Computed values

intermetallic Ag₃In₂Sn₂ (space group #12) | PBEsol | bulk elastic modulus 63 GPa
strontium palladium phosphide SrPdP (space group #109), (100) surface, 10.5 Å film | r²SCAN | vacuum work function 3.24 eV